Simulation summary

| compound | symmetry | system | functional | remark | result |
|---|---|---|---|---|---|
| o-HfO$_2$ | Pca2$_1$, #29 | O–H defect pair (O$_\text{i}$–H$_\text{i}$), in its lowest form at each charge | DD-r²SCAN | not checked against measurements | lowest diagonal component of the elastic dipole tensor in its principal axes, for charge state +1 and a Fermi level at the valence band edge (positive if it swells the crystal) 3.6 eV; median eigenvalue of P$_{ij}$ for q = +1 and E$_F$ = E$_v$ (positive = lattice expansion) 10.6 eV; largest principal elastic dipole component, q = +1, Fermi level referenced to and set at the VBM (positive sign for lattice dilation) 20.3 eV |
| wurtzite GaN | P6$_3$mc, #186 | Ga-site Cu (CuGa), in its lowest form at each charge | r2SCAN meta-GGA | not checked against measurements | lowest principal value of the force dipole tensor at defect charge q = 0 (positive when it dilates the crystal) -1.8 eV; middle principal value of the elastic dipole tensor P$_{ij}$ at q = 0 (positive = expands the crystal) -1.4 eV; highest principal component of the elastic dipole tensor, P$_{max}$ (charge state 0, positive for expansion of the host) 3.9 eV |
| 4H-SiC | - | Si-site Hf (HfSi), in its lowest form at each charge | HSE06 hybrid DFT | not checked against measurements | lowest principal value of the force dipole tensor at defect charge q = 0 (positive when it dilates the crystal) 10.9 eV; middle principal value of the elastic dipole tensor P$_{ij}$ at q = 0 (positive = expands the crystal) 16.7 eV; highest principal component of the elastic dipole tensor, P$_{max}$ (charge state 0, positive for expansion of the host) 16.7 eV |
| theta-Al2O3 | C2/m | F on O's site next to N on O's site, in its lowest form at each charge | DD-r²SCAN | not checked against measurements | lowest principal value of the force dipole tensor at defect charge q = 0 (positive when it dilates the crystal) 4.4 eV; middle principal value of the elastic dipole tensor P$_{ij}$ at q = 0 (positive = expands the crystal) 5.7 eV; highest principal component of the elastic dipole tensor, P$_{max}$ (charge state 0, positive for expansion of the host) 6.8 eV |
| wurtzite AlN | P63mc | O on N's site next to Zn on Al's site, in its lowest form at each charge | r2SCAN meta-GGA | not checked against measurements | lowest principal value of the force dipole tensor at defect charge q = 0 (positive when it dilates the crystal) 2.9 eV; middle principal value of the elastic dipole tensor P$_{ij}$ at q = 0 (positive = expands the crystal) 3.2 eV; highest principal component of the elastic dipole tensor, P$_{max}$ (charge state 0, positive for expansion of the host) 4.0 eV |
| monoclinic InGaZnO$_4$ | P2/m, #10 | Ga-site Rh (RhGa), with its cations ordered, in its lowest form at each charge | r2SCAN meta-GGA | the supercell may bias an open shell's anisotropy; not checked against measurements | lowest principal value of the force dipole tensor at defect charge q = 0 (positive when it dilates the crystal) 3.9 eV; middle principal value of the elastic dipole tensor P$_{ij}$ at q = 0 (positive = expands the crystal) 6.1 eV; highest principal component of the elastic dipole tensor, P$_{max}$ (charge state 0, positive for expansion of the host) 7.0 eV |